Zn2CdGe3As2P4(0 0 1) (space group No. 122) / r2SCAN meta-GGA / specific surface energy: 0.8 J/m²
Cs2Au3Zn3 (space group R-3m), (01-18) surface / r2SCAN meta-GGA / specific surface energy: 0.4 J/m²
Te2Se4(0 1 -1) (space group No. 2) / r2SCAN+rVV10 / specific surface energy: 0.2 J/m²
SnNa3Cl7(1 0 0) (space group No. 8), different surface termination / r2SCAN+rVV10 / specific surface energy: 0.2 J/m²
Sn3GaInMg3Sb8(1 1 0) (space group No. 81) / r2SCAN meta-GGA (remark: may be polar) / specific surface energy: 0.6 J/m²
TiRa2O4(1 0 0) (space group No. 14) / r2SCAN meta-GGA / specific surface energy: 0.7 J/m²
SOF2 (space group Pca21), (110) surface / r2SCAN+rVV10 / specific surface energy: 0.1 J/m²
Sn2Sr6NH(1 1 1) (space group No. 225) / r2SCAN meta-GGA (remark: may be polar) / specific surface energy: 0.7 J/m²
Mo2Ta2C3(3 1 -1) (space group No. 12) / r2SCAN meta-GGA / specific surface energy: 1.9 J/m²
Mg10N(2 0 1) (space group No. 12) / r2SCAN meta-GGA / specific surface energy: 0.7 J/m²
Rb4Pt3S5 (space group P63/mcm), (0001) surface / r2SCAN meta-GGA (remark: may be polar) / specific surface energy: 0.2 J/m²
Al4Na11KF24(10-14) (space group No. 146) / r2SCAN meta-GGA (remark: perhaps lowered by a distortion) / specific surface energy: 0.6 J/m²